Computed values

Crystal & Space group & System & Method & Remark & Highest-frequency Γ mode without LO–TO splitting [1/cm] \\
\hline
rhombohedral Li4 Ra1 Sb2 & R-3m & -1% biaxial strain parallel to (0001) & DFT-PBEsol & without LO-TO splitting & 379 \\